crystal & space group & case & functional & result \\
\hline
ZrN (zirconium mononitride) & P63/mmc, #194 & +1.5% isotropic strain within the (0001) plane & GGA-PBEsol & density of states within about 0.2 eV of the Fermi level 0.253 states/eV per atom; energy relative to the unstrained cell 9.370 meV/atom; mean in-plane stress, positive in tension 8.630 GPa \\
Li2PNO2 & Cmc21 & - & SevenNet-0 (machine-learned potential) & volume 10 Å³ per atom \\
GaAl2Sb2As & P3m1, #156 & - & PBE+D4 & volume 27 Å³ per atom \\
Ru8SiGe3 & P-6m2, #187 & - & GGA-PBE & density 10.36 g/cm³; mean distance to the nearest neighbour 2.521 Å; lattice constant a 4.282 Å; lattice constant c 10.64 Å; mean distance from the Ru site to its first shell of neighbours 2.745 Å \\